DFT results

| compound | space group | system | method | theoretical band gap Eg [eV] |
|---|---|---|---|---|
| KLaSn2O6 | Imm2 | using the KLaTi2O6 cell parameters | evGW0@r²SCAN | 5.60 |